## R3m γ-InSe with 2% P_Se (P concentration 3.4×10²⁰ cm⁻³), bulk, supercell with neutral dopants, site next to 3 In in the lower (−z) half-layer, fixed undoped r2SCAN+rVV10 lattice, Wyckoff site symmetry 3m, spin-orbit coupling omitted
LAK on r2SCAN+rVV10 geometries results
remark: the same calculation in HSE06 missed its lab check; another form is close in energy, and other methods may prefer it
theoretical Eg(charged) − Eg(neutral) for the undoped host with as many holes in jellium: 0.007 eV
absorption-edge upshift ΔE (undoped host + jellium, same hole concentration p): 0.467 eV
hole effective mass from the plasma frequency (undoped host in jellium, same p): 0.505 m₀
unscreened plasma energy Ep of the host crystal with the same hole density compensated by jellium instead of dopant ions: 0.963 eV

## P-4m2 phase of GaAlAs2 with magnesium substituted for 6.25% of its gallium atoms (6.8×10²⁰ dopants per cm³), ordered alloy supercell, periodic charge-neutral doping, pristine r2SCAN lattice constants, SOC not included
TASK on r2SCAN geometries results
remark: the same calculation in HSE06 missed its lab check
theoretical Eg(charged) − Eg(neutral) for the undoped host with as many holes in jellium: 0.015 eV
hole effective mass from the plasma frequency (undoped host in jellium, same p): 0.481 m₀
unscreened plasma energy Ep of the host crystal with the same hole density compensated by jellium instead of dopant ions: 1.40 eV